| formula | space group | method | calculated VBM–CBM gap [eV] |
|---|---|---|---|
| PbLuAgF6 | P-6, no. 174 | HSE06 with spin-orbit coupling | 5.31 |
| CsAg3Te2 | P-3m1, no. 164 | HSEsol | 2.51 |